First-principles data

crystal & space group & system & method & remark & result \\
\hline
gamma′-gallium selenide & - & two-dimensional structure, thickness of 3 layers & HSE06+D3 & - & cleavage energy 0.2 J m⁻² \\
tetragonal Ba1 Bi1 F1 Mg1 & P4/nmm, #129 & iron replacing magnesium, on 1 of 8 sublattice sites & DFT (r2SCAN) & - & total magnetic moment per cell 4 Bohr magnetons; highest spin magnetic moment among all atomic sites 3.414 Bohr magnetons \\
tetragonal Cs2 I4 Te1 & I4/mmm, #139 & (101)-oriented surface, film thickness 19.3 Å & HISS & doubtful: it includes the strain energy of another functional's geometry & surface energy per unit area 0.1 J m⁻² \\
MoCu & P4/mmm & (110) surface, 5.4 Å film & DFT (r2SCAN) & - & mean nearest-neighbor separation 2.502 angstrom; slab thickness d between the centres of the outermost atoms 3.448 angstrom; minimum distance between any two atoms 2.498 angstrom \\